DFT results

compound  space group  case  theory  remark  surface formation energy [J m⁻²]  measured
(011) CsBeF3 surface  No. 62  -  r2SCAN+rVV10  -  0.32  -
Ag2TiIn  Fm-3m  (110) surface  r²SCAN  -  1.12  -
(01-15) rhombohedral Bi surface  -  -  r2SCAN+rVV10  -  0.44  Bi (phase not stated): mean surface energy = 0.501 J/m² (509 to 518 K)
Zr2Cd  I4/mmm  (103) surface  r²SCAN  -  1.51  -
(101) Zr4NiCu surface  No. 97  nonmagnetic calculation  r²SCAN  -  1.81  -
(11-24) MnCuGa surface  No. 194  -  r²SCAN  -  1.39  -
(0001) ScHf3Zr2 surface  No. 189  -  r²SCAN  -  1.84  -
(110) CuInTeS surface  No. 24  -  r2SCAN+rVV10  -  0.50  -
Cr2TiO5  Cmcm  (100) surface  r2SCAN+U  -  1.17  -
(01-18) Ir3Au2 surface  No. 166  -  r²SCAN  -  1.60  -
LuCuGe  P-6m2  (10-11) surface  r²SCAN  -  1.25  -
(110) Cu2HgO4 surface  No. 88  -  r²SCAN  may be polar  1.21  -